Calculated properties

r2SCAN meta-GGA run on CoNiAlSi2 (space group P3m1, #156) finished: formation energy per atom = -0.47 eV per atom
DFT (PBE) run on TmPd2In (space group Fm-3m, #225) finished: shear modulus = 36 GPa, Young's modulus = 97 GPa
r2SCAN meta-GGA run on Fe5Al8 (space group I4/mmm, #139) finished: theoretical Eg = 0.00 eV
r2SCAN meta-GGA run on Zr3Si2 (space group P4/mbm) finished: density ρ = 5.85 g/cc, ΔE vs. competing phases = -27 meV/atom, E_coh = 6.21 eV per atom, Fermi-level density of states = 0.76 per eV per atom; vs expt.: density = 5.9 g/cm³ (tetragonal, theoretical density)
r2SCAN meta-GGA run on GdPd2In (space group Fm-3m) finished: modulus of the electron spin polarization P(EF) = 0.0 %
HSE06 hybrid DFT run on KLaSiS4 (space group P21) finished: theoretical direct band gap = 3.69 eV
HSE06 hybrid DFT run on Rb2Ti6O13 (space group C2/m) finished: net magnetization = 0.00 μB per atom
r2SCAN meta-GGA run on YNi3Sn2 (space group P6/mmm, #191) finished: theoretical Eg = 0.00 eV
DD-RSH-CAM with spin-orbit coupling run on PbBrCl (space group Pnma, #62) finished: theoretical Eg = 4.31 eV
r2SCAN+U run on Na2NiAlO4 (space group P2/m, #10) finished: density ρ = 4.22 g/cc, ΔE vs. competing phases = 25 meV/atom
DFT (PBEsol) run on TiMo2C2 (space group Pbcn, #60) finished: density ρ = 7.71 g/cc, Fermi-level density of states = 0.43 per eV per atom
r2SCAN meta-GGA run on LaFeSb3 (space group Pbcm) finished: largest atom-resolved magnetic moment = 2.81 μB, magnetization = 0.00 T, modulus of the electron spin polarization P(EF) = 0.0 %, FM stabilisation energy against the most favourable competing order = -62 meV per magnetic atom